First-principles data

Zn2GeSiN4 (space group P21, No. 4), temperature: 1000 by r²SCAN => lattice thermal conductivity in its best direction at 1000 K by the Boltzmann equation in r2SCAN 12.66 W/(m K), mean lattice thermal conductivity with one isotope of each element at 1000 K by the Boltzmann equation in r2SCAN 11.45 W/(m K), share of the heat-carrying phonons' scattering that is by four-phonon collisions at 1000 K by the Boltzmann equation in r2SCAN 11.2 %, free path beyond which half of the heat is carried at 1000 K by the Boltzmann equation in r2SCAN 112.8 nm, lattice thermal conductivity along a at 1000 K by the Boltzmann equation in r2SCAN 10.38 W/(m K), lattice thermal conductivity along b at 1000 K by the Boltzmann equation in r2SCAN 12.66 W/(m K)